Calculated properties

Au3Bi5Sb (P31m)
functional: PET-OMat-S (machine-learned potential)
Hill-averaged shear modulus GH: 12.11 GPa
Hill-averaged Young's modulus: 34.00 GPa
elastic tensor component C11: 79.81 GPa
elastic tensor component C12: 44.30 GPa
elastic tensor component C13: 51.53 GPa
elastic tensor component C33: 77.01 GPa